Computed values

Formula; Space group; System; Theory; Remark; Result
A15 Zr3Au; Pm-3n, cubic; -; DFT-HSE06; doubtful: it includes the strain energy of another functional's geometry; ΔHf -0.35 eV/atom
MgPt2Ni; P4/mmm; neutral O interstitial, 32-atom cell; DFT-HSE06; -; "net magnetic moment of the simulation cell (spin only) 9.398 μ_B; max. atomic spin moment ms 1.355 μ_B"
SrRuPb2O6; P21/c, monoclinic; -; vdW-DF-cx; -; "density of states N(E) averaged over approximately EF ± 0.4 eV 0.398 states/eV per atom; spin polarization P close to the Fermi level 9.21 %; max. atomic spin moment ms 1.038 μ_B"
Ir3S8; R-3; O substituting for S (3-fold site), 1 in 24; DFT-PBEsol; -; density of states N(E) averaged over approximately EF ± 0.4 eV 0.249 states/eV per atom